DFT results

## NiPtPdCo [Pm, No. 6]
PBEsol results
density ρ: 13.63 g/cm3
average distance from each atom to its closest neighbor: 2.588 Å
cell length a: 5.324 Å
lattice parameter b: 2.658 Å
unit-cell edge length c: 7.687 Å
cell angle beta (conventional cell): 110.2 degrees

## Si4GeC3 [P-43m]
r2SCAN results
remark: doubtful: it includes the strain energy of another functional's geometry
E_mix (ref. SiC and SiGe, both F4̄3m): 427.1 meV/atom

## ordered Hf₀.₅Zr₀.₅N [P4/nmm, No. 129], chlorine-for-nitrogen substitution (next to 5 Hf and 1 Zr), 1-in-16 replacement
PBE results
DOS within ~0.4 eV of EF: 0.341 states/eV per atom

## CrMgO₄ [Cmcm, No. 63], niobium-for-chromium substitution, x_Nb = 25%
PBEsol results
cell length a: 5.552 Å
lattice parameter b: 8.453 Å
unit-cell edge length c: 6.376 Å
average distance from the dopant site to its 4 nearest neighbors: 1.838 Å
relative change in mean atomic volume: 3.158 %

## BiSbS3, Mg substituting for Bi in a sheet, 1 in 4
PBE results
cell length a: 3.960 Å
lattice parameter b: 6.822 Å
thickness d from the bottommost to the topmost atom: 6.527 Å
average distance from the dopant site to its 6 nearest neighbors: 2.696 Å
relative change in area per atom: -1.721 %

## ordered Cd₀.₅Hg₀.₅S₀.₅Te₀.₅ [P3m1, No. 156], (112̄0) surface plane, film thickness 4.4 Å
PBEsol results
average distance from each atom to its closest neighbor: 2.521 Å
slab thickness d between the centres of the outermost atoms: 3.092 Å
minimum interatomic distance: 2.440 Å

## L12 PtFe₃ [Pm3̄m, No. 221], (111) surface plane, film thickness 10.6 Å
MACE-MPA-0 (machine-learned potential) results
surface energy per unit area: 1.79 J m-2

## Zn₂Pt₂InMg [Imm2, No. 44]
PBEsol results
V/N: 16.2 Å³/atom